{"formula": "VIrPtZn", "sg": "P4mm, #99", "case": "Ir-193 Mossbauer data", "xc": "DFT-r2SCAN", "chemical isomer shift of Ir relative to iridium metal [mm/s]": 0.74}
{"formula": "VFe2Ir", "sg": "P4/mmm, #123", "case": "Ir-193 Mossbauer data", "xc": "DFT-r2SCAN", "chemical isomer shift of Ir relative to iridium metal [mm/s]": 1.33}